Simulation summary

| Compound | Space group | Functional | Mean Sr-site bond distance (CN = 8) [Å] |
|---|---|---|---|
| SrCaC4N4S4 | C2, monoclinic | HSE | 2.934 |